Simulation summary

Formula; Symmetry; Case; observed; Method; Remark; Top optical phonon [cm-1]
rhombohedral mercury zinc telluride (HgZnTe2); R3m; +2.4% biaxial strain in the (0001) plane, other dimensions held; -; PBEsol; without LO-TO splitting; 165
lonsdaleite-type Sn; -; -; Sn (β-Sn, I41/amd): highest zone-centre phonon 132.5 cm⁻¹ (Γ5 mode, neutron scattering); LDA; without LO-TO splitting; 193